- CO2 adsorbed on bare Ni(111), coverage 1.20 per nm², intact: vdW-DF2 shortest bond from adsorbate C to surface Ni 1.95 Å
- wurtzite-structure AlN with 27.1% of its cation sites occupied by Sc, (0001) thin film under 0% biaxial strain, one quasirandom Al35Sc13N48 supercell, monodomain state: r²SCAN+rVV10 (remark: not checked against measurements) piezoelectric constant e33 2.24 C/m², piezoelectric constant e31 -0.72 C/m², piezoelectric constant e15 -0.26 C/m², piezoelectric constant e31,f of a clamped film -1.94 C/m²
- bare Ir(111), C atom (in C2H6B; bonded to 3 H and B) of reacted BMe3 (split into C2H6B (on Ir) and CH3 (on Ir)), coverage 0.98 per nm²: PBEsol ΔSCF on r²SCAN+rVV10 geometries (remark: not checked against measurements; other products may be lower) core-level C 1s binding-energy shift (relative to C bonded to 3 H and B in gaseous BMe3, after adding the adsorbate-free surface's work function) -1.34 eV
- amorphous SiO2 with 4.1 OH per nm², reaction O-H* + HfCl4 → O-HfCl3* + HCl at a full inhibitor layer of trimethoxy(propyl)silane (bound by Si(nPr)(OMe)3 + H* → SiC5H13O2* + CH4O; 2.8 per nm²), 1.45 nm² cell, gas at 10 Pa: transition-state theory on HSE06-D3(BJ)//r²SCAN+rVV10 (remark: not checked against measurements; one patch of a glass that a learned potential made; the separated products may be too high; the slab has a lower form; with estimated vibrations) Arrhenius activation energy of desorption of the gaseous product (250 °C) 0.51 eV, log10 of the rate constant of desorption of the gaseous product in s⁻¹ (250 °C) 10.7